[PBE] L12 PtFe₃ (111), thickness t = 4.3 Å: net magnetic moment = 2.34 μB/atom
[PBEsol] FeCo, (010) thin film, ≈8-Å-thick layer, film plane {110} in the underlying cubic frame, outermost Fe exchanged for Mn: net magnetic moment = 2.31 μB/atom
[LDA] AlCo, (100) thin film, roughly 8 angstroms thick, using the ordered phase's crystallographic axes, outermost aluminum atoms replaced by germanium: net magnetic moment = 0.24 μB/atom
[PBE] NiPtCoFe₃ (010) [Amm2], thickness t = 3.7 Å: net magnetic moment = 1.98 μB/atom
[LDA] RuCo3Ni2 [Pmmm], (110) surface, 8.1 Å film: net magnetic moment = 0.92 μB/atom
[PBEsol] Ni₂Fe₃, (001) thin film, thickness ≈ 13 Å, indexed as {100} in the underlying tetragonal cell, Pd substituted for the outermost Ni: net magnetic moment = 1.81 μB/atom
[PBE] AlCoMo₆ [Pm3̄]: net magnetic moment = 0.08 μB/atom
[MS2] MnFe (110) [Pm3̄m], thickness t = 5.9 Å: net magnetic moment = 2.47 μB/atom